## Hg3(SO4)S2 [Cmc21]
r²SCAN+rVV10 results
net spin moment: 0.00 μ_B/atom

## SrCeMnCrO6 [P21]
r²SCAN+U results
net spin moment: 0.00 μ_B/atom

## CrNi2Ir [I4/mmm]
r²SCAN results
ΔE_f: -0.08 eV/atom

## MoCrB4 [R3m]
anisotropic Eliashberg theory in r²SCAN results
Tc within anisotropic Migdal-Eliashberg theory at the r2SCAN level: 0.2 K

## MgCrAs [P4/nmm]
r²SCAN results
site magnetic moment (max.): 3.38 μB
magnetization: 0.00 T
magnitude of the spin polarisation of the Fermi-level density of states: 0.00 %
energy of the lowest non-ferromagnetic order relative to the ferromagnetic state: -438 meV per magnetic atom

## SrMnO2(SO4) [P-1]
r²SCAN+U results
remark: the magnetic order is undecided
site magnetic moment (max.): 2.59 μB
magnetization: 0.17 T
energy of the lowest non-ferromagnetic order relative to the ferromagnetic state: -8 meV per magnetic atom

## LiBa3RuIrO9 [P63mc], (10-10) surface
r²SCAN results
E_surf: 0.67 J/m²

## PbCu6O8 [Fm-3m]
a test of r²SCAN's magnetic order (no splitting calculated) results
average altermagnetic spin splitting (HSE06): 0.000 eV

## Be19B2C9 [P63mc]
r²SCANh results
net spin moment: 0.00 μ_B/atom

## Na6Co2O5 [P42/mnm]
r²SCAN+U results
site magnetic moment (max.): 2.31 μB
magnetization: 0.00 T
energy of the lowest non-ferromagnetic order relative to the ferromagnetic state: -81 meV per magnetic atom

## Ta2Mn4Al3C3 [Cmcm]
r²SCAN results
site magnetic moment (max.): 2.16 μB
magnetization: 0.00 T
magnitude of the spin polarisation of the Fermi-level density of states: 0.00 %
energy of the lowest non-ferromagnetic order relative to the ferromagnetic state: -48 meV per magnetic atom

## BeZnP2(1 1 0) slab [Cmcm]
r²SCAN results
E_surf: 0.64 J/m²